DFT results

With HSEsol, we obtain for mixed-valence perovskite CsAuBr3 a total magnetic moment per atom of 0.00 μ_B/atom.
Calculations on Rb2PbCr2O8 in R-3m, #166 with r²SCAN+rVV10 yield a total magnetic moment per atom of 0.00 μ_B/atom.
With r²SCAN+U, we obtain for Cu3CoO6 in R-3, #148 a total magnetic moment per atom of 0.20 μ_B/atom.
With r2SCAN meta-GGA, we obtain for Y2Ir3Ge5 in Ibam, #72 a total magnetic moment per atom of 0.00 μ_B/atom.
With DFT (PBE), we obtain for TlBeF3 in Pnma a total magnetic moment per atom of 0.00 μ_B/atom.
Calculations on Rb2CuF6 in I4/mmm, #139 with r2SCAN meta-GGA (remark: the magnetic order is undecided) yield a total magnetic moment per atom of 0.11 μ_B/atom.
Calculations on K2HgAs2 in Pbcn with r2SCAN meta-GGA yield a total magnetic moment per atom of 0.00 μ_B/atom.
With DFT (PBE), we obtain for NaMoO2 in R-3m, #166 a total magnetic moment per atom of 0.00 μ_B/atom.
With HSE06 hybrid DFT, we obtain for CaIn2Se4 in R-3m a total magnetic moment per atom of 0.00 μ_B/atom.
Calculations on MgBeF4 in Cmcm with PBE0 yield a total magnetic moment per atom of 0.00 μ_B/atom.
Calculations on Cr2NbO6 in P312, #149 with DFT (PBE) yield a total magnetic moment per atom of 0.56 μ_B/atom.
With r2SCAN meta-GGA, we obtain for Rb2Mo4O13 in C2/m, #12 a total magnetic moment per atom of 0.00 μ_B/atom.
With DFT (PBE), we obtain for CsAlSnSe3 in Cmc2_1, #36 a total magnetic moment per atom of 0.00 μ_B/atom.
With r2SCAN meta-GGA, we obtain for Th2Ir5B4 in Fmmm, #69 a total magnetic moment per atom of 0.00 μ_B/atom.
With r²SCAN+D4, we obtain for Ge2As4Te3 in P-3m1, #164 a total magnetic moment per atom of 0.00 μ_B/atom.
With r²SCAN+U, we obtain for CrThI4Br2 in Immm a total magnetic moment per atom of 0.00 μ_B/atom.
Calculations on Mn2C in P-31m with r2SCAN meta-GGA yield a total magnetic moment per atom of 1.76 μ_B/atom.
Calculations on Na3Bi in Fm-3m with r2SCAN meta-GGA yield a total magnetic moment per atom of 0.00 μ_B/atom.
Calculations on LiLa(CN2)2 in P2_1/m, #11 with r2SCAN meta-GGA yield a total magnetic moment per atom of 0.00 μ_B/atom.
With r²SCAN+rVV10, we obtain for Ac2TeSeF2 in P4/nmm, #129 a total magnetic moment per atom of 0.00 μ_B/atom.
With r2SCAN meta-GGA, we obtain for Lu2CTe in P63/mmc a total magnetic moment per atom of 0.00 μ_B/atom.
With r2SCAN meta-GGA, we obtain for Li2NiSi in F-43m, #216 a total magnetic moment per atom of 0.00 μ_B/atom.
With r2SCAN meta-GGA, we obtain for TiRhAs in F-43m a total magnetic moment per atom of 0.00 μ_B/atom.
With r²SCAN+rVV10, we obtain for ThSn2Te4 in I-42d, #122 a total magnetic moment per atom of 0.00 μ_B/atom.